Calculated properties

| Compound | Symmetry | System | Functional | Result |
|---|---|---|---|---|
| Co4CuAg3 intermetallic | P-6m2 | - | WC | density of states within about 0.4 eV of the Fermi level 1.060 states/eV per atom; spin polarisation near the Fermi level -70.05 %; largest spin moment on one atom 1.695 μB |
| zirconium titanium nitride ZrTi2N3 | P-3m1 | niobium replacing titanium (NbTi), substituted fraction x = 1/8 | vdW-DF-cx | density of states within about 0.4 eV of the Fermi level 0.381 states/eV per atom |
| HfTiC2 | R-3m | neutral Hf vacancy, 28-atom cell | r2SCAN+rVV10 | density of states within about 0.4 eV of the Fermi level 0.267 states/eV per atom |
| calcium hafnium tin carbide Ca3Hf3Sn2C2 | P-4m2 | tantalum replacing hafnium (TaHf) (site 1 of 2), doped with 16.7% tantalum | DFT-r2SCAN | density of states within about 0.4 eV of the Fermi level 0.412 states/eV per atom |
| tungsten titanium molybdenum sulfide WTiMoS6 | P3m1 | arsenic replacing sulfur (AsS) (site 5 of 6), doped with 16.7% arsenic | DFT (LDA) | density of states within about 0.4 eV of the Fermi level 0.500 states/eV per atom |
| AlScSTe2 | - | freestanding sheet | DFT-PBE | density of states within about 0.4 eV of the Fermi level 0.209 states/eV per atom |
| tungsten ditelluride | - | freestanding sheet | DFT-PBE | density of states within about 0.4 eV of the Fermi level 0.218 states/eV per atom |
| Ba4ScSbTa2O12 | P4/mmm | - | revPBE | density of states within about 0.4 eV of the Fermi level 0.123 states/eV per atom |
| MoHfCO | P3m1 | niobium replacing hafnium (NbHf), doped with 11.1% niobium | DFT-PBE | density of states within about 0.4 eV of the Fermi level 0.463 states/eV per atom |
| Mg6AuAg intermetallic | P4/mmm | neutral antisite magnesium on the gold sublattice (MgAu), supercell of 32 atoms | DFT-r2SCAN | density of states within about 0.4 eV of the Fermi level 0.326 states/eV per atom |
| Cu3AgAs4S4 | Pm | - | DFT-PBEsol | density of states within about 0.4 eV of the Fermi level 0.107 states/eV per atom |
| ordered LiGaSi0.5Ge0.5 | P-4m2 | neutral antisite germanium on the gallium sublattice (GeGa), supercell of 24 atoms | DFT (LDA) | density of states within about 0.4 eV of the Fermi level 0.185 states/eV per atom |